DFT results

PBEsol gives a neutral In interstitial in In3Al5N6P2 (P3m1) (64-atom cell) a density of states within about 0.4 eV of the Fermi level of 0.077 states/eV per atom.
HSE06 predicts that orthorhombic ordered Nb₂MoSi₁.₅Ge₀.₅ (Amm2) has a density of states within about 0.4 eV of the Fermi level of 0.465 states/eV per atom and an energy of mixing from Nb2MoSi2 and Nb2MoGe2 in the P4/mbm structure of 0.526 meV/atom.
rVV10 gives an arsenic-on-selenium substitution (site 1 of 2) in monoclinic PtSSe (C2/m) (1 of 8 replaced) (remark: doubtful: it relaxed to a cell whose proportions differ from the given one's by over 8%) a density of states within about 0.4 eV of the Fermi level of 0.221 states/eV per atom.
r²SCAN+SOC predicts that Ir substituting for Pt (next to 3 Pt and 3 Te) in mitrofanovite Pt3Te4 (R-3m) (1 in 12) has a density of states within about 0.4 eV of the Fermi level of 0.347 states/eV per atom.
HSE06 gives a carbon-on-nitrogen substitution in tetragonal AgIrBa₂N (P4/mmm) (1 of 6 replaced) a density of states within about 0.4 eV of the Fermi level of 0.340 states/eV per atom.
r2SCAN predicts that monoclinic Sn₃MoS₄Te₄ (Cm) has a density of states within about 0.4 eV of the Fermi level of 0.471 states/eV per atom.
SG4 predicts that tetragonal Sn₄AgPd (P4/mmm) (remark: doubtful) has a density of states within about 0.4 eV of the Fermi level of 0.474 states/eV per atom.
PBEsol predicts that rhombohedral Al₇Nb₂Ta₄ (R3m) has a density of states within about 0.4 eV of the Fermi level of 0.592 states/eV per atom and an energy of mixing from Ta6Al7 and Nb6Al7 in the R-3m structure of 1.870 meV/atom.
PBEsol predicts that a neutral germanium vacancy (next to 4 Si) in orthorhombic ordered Si₀.₅Ge₀.₂Sn₀.₃ (Imm2) (simulation box of 30 atoms) has a density of states within about 0.4 eV of the Fermi level of 0.230 states/eV per atom.
PBEsol gives a niobium-on-scandium substitution in NiAs-type scandium monotelluride (1 of 24 replaced) a density of states within about 0.4 eV of the Fermi level of 0.777 states/eV per atom.
HSE06 predicts that a titanium-on-indium substitution in D022 InPd₃ (1 of 8 replaced) has a density of states within about 0.4 eV of the Fermi level of 0.297 states/eV per atom.
WC gives an arsenic-on-phosphorus substitution (6-fold site) in hexagonal Cr₆TiP₄ (P6̄m2) (25% As doping) a density of states within about 0.4 eV of the Fermi level of 1.002 states/eV per atom, a spin polarisation near the Fermi level of 2.98 %, a net spin moment of the cell of 0.365 μB and a largest spin moment on one atom of 0.397 μB.
HSE06+D3(BJ) predicts that NbMoS2Se2 (Pm) has a density of states within about 0.4 eV of the Fermi level of 0.251 states/eV per atom.
vdW-DF3-opt2 gives tetragonal Rh₅TiAs (P4/mmm) a density of states within about 0.4 eV of the Fermi level of 0.821 states/eV per atom.
LDA gives Bi substituting for Ru in Sr2CaRuO6 (P21/c) (1 in 4) a density of states within about 0.4 eV of the Fermi level of 0.408 states/eV per atom, a spin polarisation near the Fermi level of 34.25 %, a net spin moment of the cell of 4.185 μB and a largest spin moment on one atom of 0.818 μB.
HSE03 predicts that monoclinic TiSc₅As₆ (C2/m) has a density of states within about 0.4 eV of the Fermi level of 0.243 states/eV per atom.
PBEsol predicts that a gold-on-palladium substitution in tetragonal Pd₂Ca₂Sr (P4/mbm) (1 of 12 replaced) has a density of states within about 0.4 eV of the Fermi level of 0.447 states/eV per atom.
r2SCAN predicts that a rhenium-on-tungsten substitution in tetragonal NiFe₂W (I4̄m2) (1 of 8 replaced) (remark: doubtful) has a density of states within about 0.4 eV of the Fermi level of 0.673 states/eV per atom, a spin polarisation near the Fermi level of -31.41 %, a net spin moment of the cell of 25.41 μB and a largest spin moment on one atom of 2.374 μB.
r²SCAN+SOC gives S substituting for P in SrAuP (Immm) (1 in 8) a density of states within about 0.4 eV of the Fermi level of 0.129 states/eV per atom.
HSE06 predicts that tetragonal ZnAuPt₂ (P4/mmm) has a density of states within about 0.4 eV of the Fermi level of 0.297 states/eV per atom.
SCAN predicts that Ga substituting for Si in Ti2CSi (P63/mmc) (25% Ga) has a density of states within about 0.4 eV of the Fermi level of 0.365 states/eV per atom.
HSE06 predicts that cubic Ir₆Ta₂B (Fm3̄m) has a density of states within about 0.4 eV of the Fermi level of 0.362 states/eV per atom.
r2SCAN gives a bismuth-on-antimony substitution in trigonal HgSbP (P3m1) (1 of 9 replaced) a density of states within about 0.4 eV of the Fermi level of 0.285 states/eV per atom.
HSE06 gives a neutral Zr vacancy (12-fold site) in Zr4PdAg (P4/mmm) (24-atom cell) a density of states within about 0.4 eV of the Fermi level of 0.647 states/eV per atom.
r2SCAN gives a neutral Zr vacancy (site 1 of 2) in HfZr2TaN4 (P3m1) (32-atom cell) a density of states within about 0.4 eV of the Fermi level of 0.219 states/eV per atom.
PBEsol gives a titanium-on-hafnium substitution (next to 5 Hf, 4 Rh and 4 Zr) in tetragonal ordered Hf₁.₅Zr₀.₅Rh (P4mm) (1 of 12 replaced) a density of states within about 0.4 eV of the Fermi level of 0.784 states/eV per atom.
r²SCAN+SOC predicts that a neutral tantalum vacancy (site 1 of 3) in trigonal W₃Ta₃C₂N₄ (P3m1) (simulation box of 48 atoms) has a density of states within about 0.4 eV of the Fermi level of 0.209 states/eV per atom.
HSE06 gives a zinc-on-mercury substitution in tetragonal Hg₂Rh (P4/mmm) (1 of 16 replaced) a density of states within about 0.4 eV of the Fermi level of 0.282 states/eV per atom.
r²SCAN+SOC predicts that a scandium-on-strontium substitution (site 3 of 4) in monoclinic ordered Sr₀.₇Ca₀.₃ (C2/m) (7.14% Sc doping) has a density of states within about 0.4 eV of the Fermi level of 1.308 states/eV per atom.
r2SCAN predicts that hexagonal PtZrSi (P6₃mc) has a density of states within about 0.4 eV of the Fermi level of 0.242 states/eV per atom.
r²SCAN+D3(BJ) predicts that an arsenic-on-sulfur substitution (site 2 of 4) in monoclinic W₃NbS₄Te₄ (Pm) (1 of 8 replaced) has a density of states within about 0.4 eV of the Fermi level of 0.414 states/eV per atom.
LDA gives Cl substituting for S (site 2 of 2) in Y4GaAsS2 (P2/m) (1 in 8) a density of states within about 0.4 eV of the Fermi level of 0.336 states/eV per atom.